Computed values

Task: estimate the one-shot HSE06 on r2SCAN+rVV10 orbitals and geometries result for a Pca2_1 Hf₀.₅Zr₀.₅O₂ (011) slab in vacuum (8 cation layers) (polar axis c, Hf and Zr in alternate planes, 1×2 cell, with 3 × (OH⁻ added on the positive face and H⁺ added on the negative face) per 75 Å² cell) (remark: not checked against measurements; includes the effect of the field from its faces' net charge; it may have no barrier to the lower form; only metastable).
Answer: excess energy per surface area (mean of both faces, relative to the crystal and free H2O at 0 K) 0.959 J/m² and energy relative to the bulk monoclinic (P21/c) phase and free H2O at 0 K 346.6 meV per cation

Q: What does r2SCAN on r2SCAN+rVV10 geometries give for a Pca2_1 ZrO₂ (111) slab in vacuum (5 cation layers) (polar axis c, with 2 H2O taken up on each face per 46 Å² cell) (remark: not checked against measurements; includes the effect of the field from its faces' net charge; it may have no barrier to the lower form; only metastable)?
A: The excess energy per surface area (mean of both faces, relative to the crystal and free H2O at 0 K) is 0.418 J/m² and the energy relative to the bulk monoclinic (P21/c) phase and free H2O at 0 K is 169.4 meV per cation.

Q: What does LDA on r2SCAN+rVV10 geometries give for a free-standing (110) film of 3 cation layers cut from tetragonal (P42/nmc) HfO2 (indexed on a 3.6 × 3.6 × 5.2 Å cell, bare) (remark: not checked against measurements; the film left that phase as it relaxed, and what it became depends on the search)?
A: The excess energy per surface area (mean of both faces, relative to the crystal) is 1.674 J/m², the energy relative to the bulk monoclinic (P21/c) phase is 1020.0 meV per cation and the magnitude of the difference between its faces' vacuum levels is 0.01 eV.